Relaxed structures from a DFT study of interstitial He at the Si core of the Frank partial of vacancy type in SiC (P63mc)

They can include metastable forms and reference structures, such as a clean host or a free molecule. Learned potentials proposed many of the starting structures, and made any amorphous part.

The defect in the perfect supercell (C384HeSi384), relaxed in r2SCAN:
769
Lattice="15.992 -20.1532 0 15.992 20.1532 0 0 0 12.3107" pbc="T T T"
C 17.769 -15.738 0
Si 15.991 -15.115 0
C 10.661 -13.227 0
C 15.992 -13.227 0
C 21.323 -13.227 0
Si 14.215 -12.596 0
Si 19.546 -12.596 0
C 8.885 -10.702 0
C 14.215 -10.701 0
C 19.546 -10.702 0
Si 10.662 -10.078 0
Si 15.992 -10.078 0
Si 21.323 -10.078 0
C 10.662 -8.19 0
C 15.992 -8.189 0
C 21.323 -8.189 0
Si 7.108 -7.559 0
Si 12.439 -7.558 0
Si 17.769 -7.558 0
Si 23.099 -7.558 0
C 7.109 -5.664 0
C 12.44 -5.664 0
C 17.769 -5.664 0
C 23.099 -5.664 0
Si 5.332 -5.04 0
Si 10.663 -5.04 0
Si 15.993 -5.04 0
Si 21.322 -5.04 0
Si 26.652 -5.04 0
C 5.335 -3.151 -0.001
C 10.665 -3.151 -0.001
C 15.993 -3.151 0
C 21.322 -3.151 0
C 26.651 -3.151 0
Si 14.216 -2.52 0
Si 19.546 -2.52 0
Si 24.874 -2.52 0
C 8.888 -0.625 -0.001
C 14.216 -0.625 0
C 19.546 -0.625 0
C 24.874 -0.625 0
Si 10.664 -0.001 -0.001
Si 15.993 -0.001 0
Si 21.322 -0.001 0
Si 26.651 -0.001 0
C 5.332 1.888 0
C 10.663 1.887 0
C 15.993 1.887 0
C 21.322 1.887 0
C 26.652 1.888 0
Si 7.109 2.519 0
Si 12.44 2.518 0
Si 17.769 2.518 0
Si 23.099 2.518 0
Si 28.429 2.519 0
C 7.108 4.414 0
C 12.439 4.413 0
C 17.769 4.413 0
C 23.099 4.413 0
C 28.43 4.414 0
Si 5.331 5.037 0
Si 10.662 5.037 0
Si 15.992 5.037 0
Si 21.323 5.037 0
Si 26.653 5.037 0
C 10.662 6.926 0
C 15.992 6.925 0
C 21.323 6.925 0
Si 8.885 7.557 0
Si 14.215 7.556 0
Si 19.546 7.556 0
Si 24.876 7.556 0
C 8.884 9.451 0
C 14.215 9.45 0
C 19.546 9.451 0
Si 10.661 10.075 0
Si 15.992 10.074 0
Si 21.323 10.075 0
C 10.661 11.963 0
C 15.992 11.962 0
C 21.323 11.963 0
Si 12.437 12.594 0
Si 17.769 12.593 0
C 12.436 14.489 0
C 17.767 14.487 -0.001
Si 15.102 -17.633 1.537
C 15.103 -15.738 1.539
Si 13.326 -15.116 1.539
Si 18.658 -15.116 1.539
C 13.326 -13.227 1.539
C 18.657 -13.227 1.539
Si 11.55 -12.596 1.539
Si 16.881 -12.596 1.539
C 11.55 -10.702 1.539
C 16.881 -10.702 1.539
C 22.211 -10.701 1.539
Si 7.997 -10.079 1.539
Si 13.327 -10.078 1.539
Si 18.657 -10.078 1.539
C 7.997 -8.191 1.538
C 13.327 -8.189 1.539
C 18.657 -8.189 1.539
C 23.988 -8.189 1.539
Si 9.774 -7.559 1.539
Si 15.104 -7.558 1.539
Si 20.434 -7.558 1.539
Si 25.764 -7.558 1.539
C 9.775 -5.664 1.539
C 15.104 -5.664 1.539
C 20.434 -5.664 1.539
C 25.764 -5.664 1.539
Si 7.999 -5.041 1.538
Si 13.328 -5.04 1.539
Si 18.657 -5.04 1.539
Si 23.987 -5.04 1.539
C 2.67 -3.154 1.533
C 8.003 -3.152 1.538
C 13.328 -3.151 1.539
C 18.657 -3.151 1.539
C 23.987 -3.151 1.539
C 29.315 -3.151 1.537
Si 6.229 -2.52 1.535
Si 11.552 -2.52 1.539
Si 16.881 -2.52 1.539
Si 22.21 -2.52 1.539
Si 27.539 -2.52 1.538
C 0.874 -0.618 1.514
C 6.226 -0.624 1.537
C 11.552 -0.625 1.539
C 16.881 -0.625 1.539
C 22.21 -0.625 1.539
C 27.538 -0.625 1.538
Si 2.673 0.004 1.528
Si 8.001 -0.001 1.538
Si 13.328 -0.001 1.539
Si 18.657 -0.001 1.539
Si 23.987 -0.001 1.539
Si 29.315 -0.001 1.537
C 2.667 1.89 1.538
C 7.999 1.888 1.539
C 13.328 1.887 1.539
C 18.657 1.887 1.539
C 23.987 1.887 1.539
C 29.317 1.888 1.538
Si 4.445 2.521 1.539
Si 9.775 2.519 1.539
Si 15.104 2.518 1.539
Si 20.434 2.518 1.539
Si 25.764 2.519 1.539
C 4.443 4.415 1.539
C 9.774 4.414 1.539
C 15.104 4.413 1.539
C 20.434 4.413 1.539
C 25.764 4.413 1.539
Si 7.997 5.038 1.539
Si 13.327 5.037 1.539
Si 18.657 5.037 1.539
Si 23.988 5.037 1.539
C 7.997 6.926 1.539
C 13.327 6.925 1.539
C 18.657 6.925 1.539
C 23.988 6.925 1.539
Si 6.22 7.557 1.539
Si 11.55 7.556 1.539
Si 16.881 7.556 1.539
Si 22.211 7.556 1.539
C 11.55 9.451 1.539
C 16.881 9.451 1.539
C 22.212 9.451 1.539
Si 7.996 10.075 1.539
Si 13.326 10.074 1.539
Si 18.657 10.075 1.539
C 13.326 11.963 1.539
C 18.658 11.963 1.539
Si 15.103 12.593 1.539
Si 20.435 12.594 1.539
C 15.102 14.488 1.538
C 20.436 14.488 1.539
Si 13.325 15.113 1.538
Si 18.659 15.113 1.537
Si 16.858 17.617 1.501
C 15.99 -18.263 3.078
Si 17.769 -17.635 3.078
C 17.769 -15.74 3.078
Si 15.992 -15.116 3.078
C 10.661 -13.228 3.078
C 15.992 -13.227 3.078
C 21.323 -13.227 3.078
Si 14.215 -12.596 3.078
Si 19.546 -12.596 3.078
C 8.885 -10.702 3.078
C 14.215 -10.702 3.078
C 19.546 -10.702 3.078
Si 10.662 -10.078 3.078
Si 15.992 -10.078 3.078
Si 21.323 -10.078 3.078
C 10.662 -8.19 3.078
C 15.992 -8.189 3.078
C 21.323 -8.189 3.078
Si 7.11 -7.561 3.078
Si 12.439 -7.558 3.078
Si 17.769 -7.558 3.078
Si 23.099 -7.558 3.078
C 7.113 -5.668 3.078
C 12.44 -5.664 3.078
C 17.769 -5.664 3.078
C 23.099 -5.664 3.078
Si 5.338 -5.048 3.078
Si 10.663 -5.04 3.078
Si 15.992 -5.04 3.078
Si 21.322 -5.04 3.078
Si 26.652 -5.04 3.078
C 5.355 -3.161 3.078
C 10.664 -3.151 3.078
C 15.993 -3.151 3.078
C 21.322 -3.151 3.078
C 26.652 -3.151 3.078
Si 3.599 -2.536 3.078
Si 8.889 -2.52 3.078
Si 14.216 -2.52 3.078
Si 19.546 -2.52 3.078
Si 24.875 -2.52 3.078
He 1.778 -1.682 3.077
C 3.585 -0.618 3.078
C 8.888 -0.625 3.078
C 14.216 -0.625 3.078
C 19.546 -0.625 3.078
C 24.875 -0.625 3.078
C 30.199 -0.626 3.078
Si 5.344 0.008 3.078
Si 10.664 -0.001 3.078
Si 15.993 -0.001 3.078
Si 21.322 -0.001 3.078
Si 26.651 -0.001 3.078
Si 31.97 0.004 3.078
C 5.337 1.894 3.078
C 10.663 1.888 3.078
C 15.993 1.887 3.078
C 21.323 1.887 3.078
C 26.652 1.887 3.078
Si 7.112 2.522 3.078
Si 12.44 2.518 3.078
Si 17.769 2.518 3.078
Si 23.099 2.518 3.078
Si 28.429 2.519 3.078
C 7.11 4.416 3.078
C 12.439 4.413 3.078
C 17.769 4.413 3.078
C 23.099 4.413 3.078
C 28.43 4.413 3.078
Si 5.332 5.038 3.078
Si 10.662 5.037 3.078
Si 15.992 5.037 3.078
Si 21.323 5.037 3.078
Si 26.653 5.037 3.078
C 10.662 6.926 3.078
C 15.992 6.925 3.078
C 21.323 6.925 3.078
Si 8.885 7.557 3.078
Si 14.215 7.556 3.078
Si 19.546 7.556 3.078
Si 24.877 7.556 3.078
C 8.884 9.452 3.078
C 14.215 9.451 3.078
C 19.546 9.451 3.078
Si 10.661 10.075 3.078
Si 15.992 10.075 3.078
Si 21.323 10.074 3.078
C 10.661 11.964 3.078
C 15.992 11.963 3.078
C 21.324 11.963 3.078
Si 12.438 12.595 3.078
Si 17.769 12.596 3.078
C 12.437 14.489 3.078
C 17.768 14.491 3.078
Si 15.989 15.113 3.078
C 15.983 16.999 3.078
Si 14.21 17.631 3.078
Si 15.102 -17.633 4.618
C 15.103 -15.738 4.617
Si 13.326 -15.116 4.617
Si 18.658 -15.116 4.617
C 13.326 -13.227 4.617
C 18.658 -13.227 4.617
Si 11.55 -12.596 4.617
Si 16.881 -12.596 4.617
C 11.55 -10.702 4.617
C 16.881 -10.702 4.617
C 22.211 -10.701 4.617
Si 7.997 -10.079 4.617
Si 13.327 -10.078 4.617
Si 18.657 -10.078 4.617
C 7.997 -8.191 4.617
C 13.327 -8.189 4.617
C 18.657 -8.189 4.617
C 23.988 -8.189 4.617
Si 9.774 -7.559 4.617
Si 15.104 -7.558 4.617
Si 20.434 -7.558 4.617
Si 25.764 -7.558 4.617
C 9.775 -5.664 4.617
C 15.104 -5.664 4.617
C 20.434 -5.664 4.617
C 25.764 -5.664 4.617
Si 7.999 -5.041 4.617
Si 13.328 -5.04 4.617
Si 18.657 -5.04 4.617
Si 23.987 -5.04 4.617
C 2.67 -3.154 4.623
C 8.003 -3.152 4.618
C 13.328 -3.151 4.617
C 18.657 -3.151 4.617
C 23.987 -3.151 4.617
C 29.315 -3.151 4.619
Si 6.229 -2.52 4.62
Si 11.552 -2.52 4.617
Si 16.881 -2.52 4.617
Si 22.21 -2.52 4.617
Si 27.539 -2.52 4.617
C 0.874 -0.618 4.642
C 6.226 -0.624 4.618
C 11.552 -0.625 4.617
C 16.881 -0.625 4.617
C 22.21 -0.625 4.617
C 27.538 -0.625 4.617
Si 2.672 0.004 4.628
Si 8.001 -0.001 4.618
Si 13.328 -0.002 4.617
Si 18.657 -0.002 4.617
Si 23.987 -0.001 4.617
Si 29.315 -0.001 4.618
C 2.666 1.89 4.618
C 7.999 1.888 4.617
C 13.328 1.887 4.617
C 18.657 1.887 4.617
C 23.987 1.887 4.617
C 29.317 1.888 4.617
Si 4.445 2.521 4.617
Si 9.775 2.519 4.617
Si 15.104 2.518 4.617
Si 20.434 2.518 4.617
Si 25.764 2.518 4.617
C 4.443 4.415 4.617
C 9.774 4.413 4.617
C 15.104 4.413 4.617
C 20.434 4.413 4.617
C 25.764 4.413 4.617
Si 7.997 5.038 4.617
Si 13.327 5.037 4.617
Si 18.657 5.037 4.617
Si 23.988 5.037 4.617
C 7.997 6.926 4.617
C 13.327 6.925 4.617
C 18.657 6.925 4.617
C 23.988 6.925 4.617
Si 6.22 7.557 4.617
Si 11.55 7.556 4.617
Si 16.881 7.556 4.617
Si 22.211 7.556 4.617
C 11.55 9.451 4.617
C 16.881 9.451 4.617
C 22.212 9.451 4.617
Si 7.996 10.075 4.617
Si 13.326 10.074 4.617
Si 18.657 10.075 4.617
C 13.326 11.963 4.617
C 18.658 11.963 4.617
Si 15.103 12.593 4.617
Si 20.435 12.594 4.617
C 15.102 14.488 4.618
C 20.436 14.488 4.617
Si 13.325 15.113 4.617
Si 18.659 15.113 4.619
Si 16.858 17.617 4.654
Si 15.985 -20.146 6.165
C 15.989 -18.259 6.16
Si 17.768 -17.633 6.157
C 17.769 -15.738 6.156
Si 15.991 -15.115 6.156
C 10.661 -13.227 6.155
C 15.992 -13.227 6.155
C 21.323 -13.227 6.155
Si 14.215 -12.596 6.155
Si 19.546 -12.596 6.155
C 8.885 -10.702 6.156
C 14.215 -10.701 6.155
C 19.546 -10.702 6.155
Si 10.662 -10.078 6.155
Si 15.992 -10.078 6.155
Si 21.323 -10.078 6.155
C 10.662 -8.19 6.156
C 15.992 -8.189 6.155
C 21.323 -8.189 6.155
Si 7.108 -7.559 6.155
Si 12.439 -7.558 6.155
Si 17.769 -7.558 6.155
Si 23.099 -7.558 6.155
C 7.109 -5.664 6.156
C 12.44 -5.664 6.156
C 17.769 -5.664 6.155
C 23.099 -5.664 6.155
Si 5.332 -5.04 6.155
Si 10.663 -5.04 6.156
Si 15.993 -5.04 6.155
Si 21.322 -5.04 6.155
Si 26.652 -5.04 6.156
C 5.335 -3.151 6.156
C 10.665 -3.151 6.156
C 15.993 -3.151 6.155
C 21.322 -3.151 6.155
C 26.65 -3.151 6.156
Si 3.556 -2.522 6.158
Si 8.889 -2.52 6.157
Si 14.216 -2.52 6.155
Si 19.546 -2.52 6.155
Si 24.874 -2.52 6.156
C 3.559 -0.626 6.161
C 8.888 -0.625 6.156
C 14.216 -0.625 6.155
C 19.546 -0.625 6.155
C 24.874 -0.625 6.156
C 30.202 -0.625 6.159
Si 5.335 -0.001 6.157
Si 10.664 -0.001 6.156
Si 15.993 -0.001 6.155
Si 21.322 -0.001 6.155
Si 26.651 -0.001 6.156
C 5.332 1.888 6.155
C 10.663 1.887 6.156
C 15.993 1.887 6.155
C 21.322 1.887 6.155
C 26.652 1.888 6.156
Si 7.109 2.519 6.155
Si 12.44 2.518 6.156
Si 17.769 2.518 6.155
Si 23.099 2.518 6.155
Si 28.429 2.519 6.156
C 7.108 4.414 6.155
C 12.439 4.413 6.155
C 17.769 4.413 6.155
C 23.099 4.413 6.155
C 28.43 4.414 6.156
Si 5.331 5.037 6.156
Si 10.662 5.037 6.156
Si 15.992 5.037 6.155
Si 21.323 5.037 6.155
Si 26.653 5.037 6.155
C 10.662 6.926 6.155
C 15.992 6.925 6.155
C 21.323 6.925 6.155
Si 8.885 7.557 6.156
Si 14.215 7.556 6.155
Si 19.546 7.556 6.155
Si 24.876 7.556 6.155
C 8.884 9.451 6.155
C 14.215 9.45 6.155
C 19.546 9.451 6.155
Si 10.661 10.075 6.155
Si 15.992 10.074 6.155
Si 21.323 10.075 6.155
C 10.661 11.963 6.155
C 15.992 11.962 6.156
C 21.323 11.963 6.156
Si 12.438 12.594 6.156
Si 17.769 12.593 6.156
C 12.436 14.489 6.156
C 17.767 14.487 6.157
Si 15.988 15.104 6.16
C 15.979 16.991 6.174
Si 14.206 17.633 6.16
Si 15.101 -17.63 7.696
C 15.102 -15.737 7.695
Si 13.325 -15.115 7.695
Si 18.657 -15.115 7.695
C 13.326 -13.226 7.694
C 18.658 -13.227 7.694
Si 11.549 -12.596 7.694
Si 16.881 -12.596 7.694
C 11.55 -10.702 7.694
C 16.881 -10.701 7.694
C 22.211 -10.702 7.694
Si 7.996 -10.078 7.694
Si 13.327 -10.078 7.694
Si 18.657 -10.078 7.694
C 7.997 -8.19 7.694
C 13.327 -8.189 7.694
C 18.657 -8.189 7.694
C 23.987 -8.19 7.694
Si 9.774 -7.558 7.694
Si 15.104 -7.558 7.694
Si 20.434 -7.558 7.694
Si 25.764 -7.559 7.694
C 9.774 -5.664 7.694
C 15.104 -5.664 7.694
C 20.434 -5.664 7.694
C 25.763 -5.664 7.694
Si 7.997 -5.04 7.695
Si 13.328 -5.04 7.694
Si 18.657 -5.04 7.694
Si 23.987 -5.04 7.694
C 2.664 -3.151 7.696
C 7.999 -3.151 7.695
C 13.329 -3.151 7.694
C 18.658 -3.151 7.694
C 23.986 -3.151 7.694
C 29.313 -3.152 7.697
Si 6.222 -2.52 7.695
Si 11.552 -2.52 7.695
Si 16.881 -2.52 7.694
Si 22.21 -2.52 7.694
Si 27.537 -2.52 7.695
C 0.887 -0.625 7.697
C 6.223 -0.625 7.695
C 11.552 -0.625 7.695
C 16.881 -0.625 7.694
C 22.21 -0.625 7.694
C 27.538 -0.625 7.695
Si 2.665 -0.001 7.696
Si 7.999 -0.001 7.695
Si 13.328 -0.001 7.694
Si 18.657 -0.001 7.694
Si 23.986 -0.001 7.694
Si 29.314 -0.001 7.696
C 2.665 1.888 7.695
C 7.998 1.887 7.694
C 13.328 1.887 7.694
C 18.657 1.887 7.694
C 23.987 1.887 7.694
C 29.317 1.889 7.695
Si 4.443 2.518 7.694
Si 9.774 2.518 7.694
Si 15.104 2.518 7.694
Si 20.434 2.518 7.694
Si 25.764 2.519 7.694
C 4.442 4.413 7.694
C 9.774 4.413 7.694
C 15.104 4.413 7.694
C 20.434 4.413 7.694
C 25.764 4.413 7.694
Si 7.997 5.037 7.694
Si 13.327 5.037 7.694
Si 18.657 5.037 7.694
Si 23.988 5.037 7.694
C 7.996 6.926 7.694
C 13.327 6.925 7.694
C 18.658 6.925 7.694
C 23.988 6.926 7.694
Si 6.219 7.557 7.694
Si 11.55 7.556 7.694
Si 16.881 7.556 7.694
Si 22.211 7.556 7.694
C 11.549 9.451 7.694
C 16.881 9.45 7.694
C 22.211 9.451 7.694
Si 7.996 10.075 7.694
Si 13.326 10.074 7.694
Si 18.658 10.074 7.694
C 13.325 11.962 7.695
C 18.658 11.963 7.695
Si 15.102 12.591 7.695
Si 20.434 12.595 7.694
C 15.1 14.484 7.697
C 20.434 14.49 7.694
Si 13.324 15.112 7.695
Si 18.657 15.113 7.695
Si 16.879 17.633 7.7
C 15.99 -18.264 9.233
Si 17.768 -17.634 9.233
C 17.768 -15.739 9.233
Si 15.991 -15.114 9.233
C 10.661 -13.227 9.233
C 15.992 -13.226 9.233
C 21.323 -13.227 9.233
Si 14.215 -12.596 9.233
Si 19.546 -12.596 9.233
C 8.885 -10.702 9.233
C 14.215 -10.701 9.233
C 19.546 -10.701 9.233
Si 10.662 -10.078 9.233
Si 15.992 -10.078 9.233
Si 21.323 -10.078 9.233
C 10.662 -8.189 9.233
C 15.992 -8.189 9.233
C 21.323 -8.189 9.233
Si 7.108 -7.558 9.233
Si 12.439 -7.558 9.233
Si 17.769 -7.558 9.233
Si 23.099 -7.558 9.233
C 7.108 -5.664 9.233
C 12.439 -5.664 9.233
C 17.769 -5.664 9.233
C 23.099 -5.664 9.233
Si 5.331 -5.04 9.233
Si 10.663 -5.04 9.233
Si 15.993 -5.04 9.233
Si 21.322 -5.04 9.233
Si 26.651 -5.04 9.233
C 5.332 -3.151 9.233
C 10.664 -3.151 9.233
C 15.993 -3.151 9.233
C 21.322 -3.151 9.233
C 26.649 -3.152 9.233
Si 3.554 -2.52 9.233
Si 8.887 -2.52 9.233
Si 14.217 -2.52 9.233
Si 19.545 -2.52 9.233
Si 24.873 -2.52 9.233
C 3.555 -0.625 9.233
C 8.887 -0.625 9.233
C 14.217 -0.625 9.233
C 19.546 -0.625 9.233
C 24.874 -0.625 9.233
C 30.205 -0.625 9.233
Si -0.002 0 9.233
Si 5.332 -0.001 9.233
Si 10.664 -0.001 9.233
Si 15.993 -0.001 9.233
Si 21.322 -0.001 9.233
Si 26.65 -0.001 9.233
C 5.332 1.888 9.233
C 10.663 1.887 9.233
C 15.993 1.887 9.233
C 21.322 1.887 9.233
C 26.651 1.888 9.233
Si 7.109 2.518 9.233
Si 12.439 2.518 9.233
Si 17.769 2.518 9.233
Si 23.099 2.518 9.233
Si 28.428 2.52 9.233
C 7.108 4.413 9.233
C 12.439 4.413 9.233
C 17.769 4.413 9.233
C 23.099 4.413 9.233
C 28.429 4.414 9.233
Si 5.331 5.037 9.233
Si 10.662 5.037 9.233
Si 15.992 5.037 9.233
Si 21.323 5.037 9.233
Si 26.652 5.037 9.233
C 10.662 6.925 9.233
C 15.992 6.925 9.233
C 21.323 6.925 9.233
Si 8.885 7.557 9.233
Si 14.215 7.556 9.233
Si 19.546 7.556 9.233
Si 24.876 7.557 9.233
C 8.884 9.451 9.233
C 14.215 9.45 9.233
C 19.546 9.451 9.233
Si 10.661 10.075 9.233
Si 15.992 10.073 9.233
Si 21.323 10.075 9.233
C 10.66 11.963 9.233
C 15.992 11.961 9.233
C 21.323 11.964 9.233
Si 12.437 12.593 9.233
Si 17.769 12.593 9.233
C 12.435 14.488 9.233
C 17.768 14.488 9.233
Si 15.99 15.111 9.233
C 15.989 17 9.233
Si 14.211 17.633 9.233
Si 15.101 -17.63 10.77
C 15.102 -15.737 10.771
Si 13.325 -15.115 10.772
Si 18.657 -15.115 10.772
C 13.326 -13.226 10.772
C 18.658 -13.227 10.772
Si 11.549 -12.596 10.772
Si 16.881 -12.596 10.772
C 11.55 -10.701 10.772
C 16.881 -10.701 10.772
C 22.211 -10.702 10.772
Si 7.996 -10.078 10.772
Si 13.327 -10.078 10.772
Si 18.657 -10.078 10.772
C 7.997 -8.19 10.772
C 13.327 -8.189 10.772
C 18.657 -8.189 10.772
C 23.987 -8.189 10.772
Si 9.774 -7.558 10.772
Si 15.104 -7.558 10.772
Si 20.434 -7.558 10.772
Si 25.764 -7.559 10.772
C 9.774 -5.664 10.772
C 15.104 -5.664 10.772
C 20.434 -5.664 10.772
C 25.763 -5.664 10.772
Si 7.997 -5.04 10.772
Si 13.328 -5.04 10.772
Si 18.657 -5.04 10.772
Si 23.987 -5.04 10.772
C 2.664 -3.151 10.77
C 7.999 -3.151 10.771
C 13.329 -3.151 10.772
C 18.657 -3.151 10.772
C 23.986 -3.151 10.772
C 29.313 -3.152 10.77
Si 6.222 -2.52 10.771
Si 11.552 -2.52 10.771
Si 16.881 -2.52 10.772
Si 22.21 -2.52 10.772
Si 27.537 -2.52 10.771
C 0.887 -0.625 10.769
C 6.223 -0.625 10.771
C 11.552 -0.625 10.772
C 16.881 -0.625 10.772
C 22.21 -0.625 10.772
C 27.538 -0.625 10.771
Si 2.665 -0.001 10.77
Si 7.999 -0.001 10.771
Si 13.328 -0.002 10.772
Si 18.657 -0.002 10.772
Si 23.986 -0.001 10.772
Si 29.314 -0.001 10.771
C 2.665 1.888 10.772
C 7.998 1.887 10.772
C 13.328 1.887 10.772
C 18.657 1.887 10.772
C 23.987 1.887 10.772
C 29.317 1.889 10.771
Si 4.443 2.518 10.772
Si 9.774 2.518 10.772
Si 15.104 2.518 10.772
Si 20.434 2.518 10.772
Si 25.764 2.519 10.772
C 4.442 4.413 10.772
C 9.774 4.413 10.772
C 15.104 4.413 10.772
C 20.434 4.413 10.772
C 25.764 4.413 10.772
Si 7.997 5.037 10.772
Si 13.327 5.037 10.772
Si 18.658 5.037 10.772
Si 23.988 5.037 10.772
C 7.996 6.926 10.772
C 13.327 6.925 10.772
C 18.658 6.925 10.772
C 23.988 6.926 10.772
Si 6.219 7.557 10.772
Si 11.55 7.556 10.772
Si 16.881 7.556 10.772
Si 22.211 7.556 10.772
C 11.549 9.451 10.772
C 16.881 9.45 10.772
C 22.212 9.451 10.772
Si 7.996 10.075 10.772
Si 13.326 10.074 10.772
Si 18.658 10.074 10.772
C 13.325 11.962 10.772
C 18.658 11.963 10.772
Si 15.102 12.591 10.771
Si 20.434 12.595 10.772
C 15.1 14.485 10.769
C 20.434 14.49 10.772
Si 13.324 15.112 10.771
Si 18.657 15.113 10.771
Si 16.879 17.633 10.766
Si 15.985 -20.146 12.301
C 15.989 -18.259 12.307
Si 17.768 -17.633 12.309
Si 3.556 -2.522 12.308
Si 8.889 -2.52 12.309
C 3.559 -0.626 12.305
C 30.202 -0.625 12.307
Si 5.335 -0.001 12.309
Si 15.988 15.104 12.306
C 15.979 16.991 12.293
Si 14.206 17.633 12.306
